First-principles data

La6Rh10Pt2Ga3As9 (space group P2), far pair
functional: HSE06
density of states N(E) averaged over approximately EF ± 0.4 eV: 0.508 states/eV per atom